crystal & symmetry & functional & remark & formation energy [eV/atom] & measured \\
\hline
Heusler HfCo₂Ga & - & HSE & doubtful & -0.50 & - \\
NaRuF₆ & P312 & SevenNet-0 (machine-learned potential) & - & -2.03 & - \\
Rh₂Pd₃ & I4/mmm & PET-OMat-S (machine-learned potential) & - & 0.07 & - \\
YNiZn₄ & P6̄m2 & OFR2 & - & -0.37 & - \\
MoPt₃ & R3̄m & r²SCAN & - & -0.18 & - \\
HfTi₂Os₃Al₆ & Imm2 & vdW-DF-cx & doubtful: it includes the strain energy of another functional's geometry & -0.47 & - \\
Li₅TaO₅ & C2/m & vdW-DF-cx & - & -2.48 & - \\
PbHg₄S₃Se₂ & C2/m & PET-MAD-S 1.6 (machine-learned potential) & - & -0.21 & - \\
In₂GaAlP₄ & I4̄ & PET-MAD-S 1.6 (machine-learned potential) & - & -0.49 & - \\
LiHfRhSn & F-43m & vdW-DF3-opt1 & - & -0.75 & - \\
CaAg₃Zn₂ & P6/mmm & HSE & doubtful: it includes the strain energy of another functional's geometry & -0.18 & - \\
BiInSb2S6 & Imm2 & MS-B86bl & doubtful: it includes the strain energy of another functional's geometry & 0.12 & - \\
Li2ZnI4 & Cmmm & PET-OMAD-S+D3(BJ) (machine-learned potential) & - & -1.21 & - \\
YZrPSe & R3m & SCAN+rVV10 & - & -1.73 & - \\
sodium hexafluorostannate(IV) & P3̄1m & SG4 & doubtful: it includes the strain energy of another functional's geometry & -2.62 & - \\
Mg3La & Fm-3m & GGA-PBEsol & - & -0.13 & formation enthalpy = -53.6 kJ/mol \\